Computed values

Crystal & Case & Method & Remark & Result \\
\hline
amorphous SiO2 with 4.1 OH per nm² & reaction O-H* + SiH3(NEt2) → O-SiH3* + HNEt2 (first ligand exchange), 1.45 nm² cell & RPBE//r2SCAN+rVV10 & r2SCAN+rVV10 missed its lab check on barriers; one patch of a glass that a learned potential made & activation barrier relative to an intermediate 0.58 eV; TS energy vs. separated reactants 0.61 eV; reverse barrier height with respect to the products in their adsorbed state 0.69 eV; ΔE‡_overall, largest rise from any state to a subsequent one, desorption step included 0.61 eV \\
silicon (100) surface, 2×1 dimer reconstruction, with one hydrogen atom on each dimer atom & reaction Si-H* + AsH3 → Si-AsH2* + H2, surface cell area 1.18 nm² & optB88-vdW//r2SCAN+rVV10 & r2SCAN+rVV10 missed its lab check on barriers & energy barrier with respect to the adsorbed state 1.97 eV; apparent activation energy relative to the separated reactants 1.70 eV \\